Calculated properties

Task: estimate the LDA result for ruthenium cobalt nickel silicide (RuCoNiSi$_6$) [I4mm] (remark: doubtful: it includes the strain energy of another functional's geometry).
Answer: formation energy -0.47 eV per atom

Q: What does r2SCAN give for the Fe-Rh-In compound Fe$_3$Rh$_4$In [Pmmm] (remark: doubtful: it includes the strain energy of another functional's geometry)?
A: The formation energy is -0.26 eV per atom.

Task: estimate the r2SCAN result for Li$_3$SbO$_4$ (lithium orthoantimonate) [I4/mmm] (+2.4% (001) biaxial strain, out-of-plane dimension fixed).
Answer: calculated smallest direct gap 2.695 eV

Task: estimate the PET-OMAD-S (machine-learned potential) result for TaNbN2 [P2/m].
Answer: formation energy -1.15 eV per atom